First-principles data

- tetragonal Li4SrN2 (I41/amd), -1.5% biaxial strain in the (001) plane: PBEsol+D3(BJ) CBM effective mass 0.27 m_0
- BaSr2Sn3O9 (P4/mmm), +1.6% biaxial strain in the (001) plane, other dimensions held: GGA-PBEsol CBM effective mass 0.16 m_0
- cubic ruthenium(VIII) oxide, at 0.5 GPa: r²SCAN+D3(BJ) CBM effective mass 2.17 m_0
- orthorhombic SnPbO2 (Cmc21): rev-vdW-DF2 CBM effective mass 0.28 m_0
- orthorhombic InGaAl3P5 (Imm2): PBE+D4 CBM effective mass 0.37 m_0
- trigonal GeSi2 (P-3m1), -2.4% uniaxial strain along [1-100]: GFN1-xTB (tight binding) (remark: doubtful: the gap is so narrow that the bands may be inverted) CBM effective mass 0.32 m_0
- trigonal SnGeSi2O8 (P3), +1.6% biaxial strain in the (0001) plane: GLLB-SC CBM effective mass 0.75 m_0
- trigonal Mg2ZnO3 (P-3m1), +3% biaxial strain in the (0001) plane: PBE+D3(BJ) CBM effective mass 0.28 m_0
- tetragonal Pb3Ti2SiO9 (P4/mmm), at 10 GPa: GGA-PBEsol CBM effective mass 0.59 m_0
- orthorhombic ZrHfO4 (Pmmn), on the lattice of ZrTiO4: LDA CBM effective mass 0.84 m_0
- monoclinic Al2TaSbO8 (P2): GGA-PBE CBM effective mass 0.61 m_0
- trigonal TiSn2S6 (P-3m1), -1.2% biaxial strain in the (0001) plane: LDA CBM effective mass 0.77 m_0